According to DFT (PBEsol), wurtzite Al0.67Sc0.33N with La on 16.7% of the cation sites ((0001) film at +1% biaxial strain, one quasi-random Al24Sc16La8N48 cell) (remark: not checked against measurements) has an ε$_⊥$(0) relative to c at fixed strain of 14.16 and a clamped static relative permittivity along the c axis of 18.40. According to r2SCAN+rVV10, the antipolar Pbca phase of HfO$_2$ (epitaxial constraint: polar phase (101), biaxial strain +2%, orientation chosen by lowest energy for this phase) has an average Bader charge of Hf of 2.74 e and an average Bader charge of O of -1.37 e.